Computed values

1. gupeiite (triiron silicide), (1 1 0) face, d_slab = 7.8 Å: PBE (remark: doubtful: it includes the strain energy of another functional's geometry) surface energy σ 2.23 J/m2
2. monoclinic AgInSn in Cm, no. 8, (0 1 0) face, d_slab = 10.6 Å: PBE surface energy σ 0.44 J/m2
3. orthorhombic BaSrBi in Imm2, no. 44, (0 1 0) face, d_slab = 8.0 Å: PBE surface energy σ 0.44 J/m2
4. ferroelectric orthorhombic zirconia, (1 0 0) face, d_slab = 5.3 Å: MACE-MPA-0 (machine-learned potential) (remark: doubtful: the cells may differ in a second way, such as a distortion that only some of them made, so their differences needn't come from the stated change) surface energy σ 0.91 J/m2 [experiment: ZrO2 (monoclinic, P21/c): mean surface energy = 3.4 J/m² (surface enthalpy, anhydrous surface, averaged over facets, calorimetry on nanoparticles)]
5. MoPt2 in Immm, (001) surface, 4.1 Å film: PBEsol surface energy σ 2.83 J/m2
6. trigonal LiCaGaAs2 in P3m1, no. 156, (11-20) face, d_slab = 4.2 Å: PET-MAD-S 1.6 (machine-learned potential) surface energy σ 0.60 J/m2
7. orthorhombic ordered TaAs0.5P0.5 in Imm2, no. 44, (1 0 0) face, d_slab = 10.1 Å: LDA (remark: doubtful: it includes the strain energy of another functional's geometry) surface energy σ 2.84 J/m2
8. trigonal InAl2P3 in P3m1, no. 156, (11-20) face, d_slab = 4.0 Å: PBEsol+D3(BJ) (remark: doubtful: it includes the strain energy of another functional's geometry) surface energy σ 0.97 J/m2
9. hexagonal TaWN2 in P-6m2, no. 187, (11-20) face, d_slab = 5.8 Å: PBE surface energy σ 2.16 J/m2
10. trigonal ordered HgS0.5Se0.5 in P3m1, no. 156, (11-20) face, d_slab = 8.7 Å: PBE surface energy σ 0.11 J/m2
11. beta-germanium nitride, (0001) face, d_slab = 7.8 Å: WC (remark: doubtful: it includes the strain energy of another functional's geometry) surface energy σ 2.04 J/m2
12. monoclinic ordered CdS0.25Se0.75 in Cm, no. 8, (0 1 0) face, d_slab = 8.7 Å: SevenNet-l3i5 (machine-learned potential) surface energy σ 0.25 J/m2
13. tetragonal GdCuAs2 in P4/nmm, no. 129, (1 0 0) face, d_slab = 3.9 Å: PBE surface energy σ 0.92 J/m2
14. MnP-type nickel monosilicide, (0 0 1) face, d_slab = 8.4 Å: PBEsol (remark: doubtful: it includes the strain energy of another functional's geometry) surface energy σ 2.16 J/m2
15. orthorhombic ZrTa2C3 in Immm, no. 71, (0 0 1) face, d_slab = 4.8 Å: PBE surface energy σ 3.82 J/m2
16. monoclinic NiFe in C2/m, no. 12, (1 0 0) face, d_slab = 8.2 Å: PBE surface energy σ 2.02 J/m2
17. AgCu2Al3 in C2, (100) surface, 9.1 Å film: PBEsol surface energy σ 0.70 J/m2
18. orthorhombic ordered AlP0.5As0.5 in Pmn21, no. 31, (1 1 0) face, d_slab = 10.2 Å: PBE (remark: doubtful: it includes the strain energy of another functional's geometry) surface energy σ 0.75 J/m2
19. ZnSiN2 in R3m, (11-20) surface, 7.6 Å film: MACE-MPA-0 (machine-learned potential) surface energy σ 0.99 J/m2
20. NaSbSeTe in R3m, (11-20) surface, 8.4 Å film: PBE+D3(BJ) (remark: doubtful: it includes the strain energy of another functional's geometry) surface energy σ 0.53 J/m2
21. tetragonal hafnium silicon selenide in P4/nmm, no. 129, (1 0 0) face, d_slab = 9.0 Å: revTPSS (remark: doubtful: it includes the strain energy of another functional's geometry) surface energy σ 1.78 J/m2
22. BiPO4 in Cmcm, (001) surface, 7.2 Å film: PBEsol surface energy σ 0.36 J/m2
23. orthorhombic ordered Sn0.5Si0.5O2 in Cmmm, no. 65, (0 1 0) face, d_slab = 9.8 Å: PET-MAD-S 1.6 (machine-learned potential) surface energy σ 1.46 J/m2
24. C40 tantalum disilicide in P6422, no. 181, (0001) face, d_slab = 8.8 Å: PET-OMAD-S (machine-learned potential) surface energy σ 2.27 J/m2
25. In2GaAlN4 in P3m1, (11-20) surface, 6.7 Å film: PBE surface energy σ 1.23 J/m2
26. orthorhombic ordered Ga0.5Al0.5N in Pmn21, no. 31, (1 0 0) face, d_slab = 7.9 Å: PBE surface energy σ 1.91 J/m2
27. orthorhombic MnFeCo2 in Immm, no. 71, (0 1 0) face, d_slab = 4.1 Å: PBEsol (remark: doubtful: it includes the strain energy of another functional's geometry) surface energy σ 2.79 J/m2
28. L12 FePd3 in Pm-3m, no. 221, (1 1 1) face, d_slab = 4.4 Å: MEAM (force field) surface energy σ 1.77 J/m2
29. ZrTi2N2O in I4mm, (110) surface, 4.4 Å film: revPBE (remark: doubtful: it includes the strain energy of another functional's geometry) surface energy σ 0.90 J/m2
30. monoclinic yttrium niobate, (0 1 0) face, d_slab = 5.5 Å: PBEsol surface energy σ 1.29 J/m2
31. monoclinic zinc metastannate in C2/m, no. 12, (0 0 1) face, d_slab = 17.7 Å: rigid-ion Morse (force field) surface energy σ 1.07 J/m2
32. cubic W4GaS8 in F-43m, no. 216, (0 0 1) face, d_slab = 4.9 Å: PET-MAD-S 1.6 (machine-learned potential) surface energy σ 0.55 J/m2